Computed values

According to r²SCAN, the (001) surface of Ba3Ta2O7 in I4/mmm has an electron work function of 2.47 eV.

According to r²SCAN+rVV10, Bi2Zr2H in P-4m2 has a mass per unit volume of 9.39 g/cm3, a crystal binding energy relative to isolated atoms of 4.37 eV/atom and a total DOS at the Fermi energy of 0.281 per eV per atom.

According to r²SCAN+rVV10, CdThAs2O8 in I-4 has a ΔHf of -2.19 eV/atom.

According to r²SCAN+rVV10, Au2Bi in Fd-3m has a ΔHf of 0.01 eV/atom.

At the r²SCAN+rVV10 level, anti-CdCl2-type cesium monoxide shows a net magnetic moment μ of 0.00 μB/atom.

According to r²SCAN, a (111)-oriented surface of Heusler AlZrPd2 in Fm-3m has a γ_surf of 1.68 J/m².

According to r²SCAN, H at an interstitial site in Al4TbCa in F-43m (remark: 4f moments left out) has a H–host binding energy for a single guest atom of -0.07 eV, a relaxation volume of one H interstitial of 2.8 Å^3 and a change in total magnetic moment of the cell on adding one H atom of 0.00 Bohr magnetons.

At the r²SCAN level, Hf2ON2 in Iba2 shows a ΔHf of -2.47 eV/atom.

At the r²SCAN level, MgB2H2F6 in P-3 shows a cell volume per atom of 11.6 Å³/atom.

At the r²SCAN level, beryllium-doped GaSb containing 40 mol% AlSb, with a dopant concentration of 10^19.91 cm⁻³, after growth in 10^−3 bar of hydrogen at 700 °C and anion share 1 followed by annealing at 350 °C shows a log10 of the free hole concentration p in cm⁻³ of 19.91, an acceptor ionisation energy of 0.0177 eV, a decimal logarithm of the solubility in atoms per cubic centimetre of 20.50 and a chemical-potential supersaturation of -0.325 eV.

According to PBEsol, In2O3: In2O3 with 1 N and 2 Sn added, and 2 In removed, in charge state +1, structure 574de1 has a relative energy (starting structure = 0) of -0.41 eV.

At the r²SCAN level, PdP2Br2 in P2_1/c shows a calculated difference between the minimum direct gap and the fundamental band gap of the freestanding monolayer of 0.44 eV, a monolayer ionization potential of 5.61 eV, a ΔE_vac across an isolated layer of 0.00 eV, a calculated band gap shift of the free-standing single layer relative to the bulk of 0.38 eV and a 2D magnetization M2D of a freestanding layer of 0 μB per nm².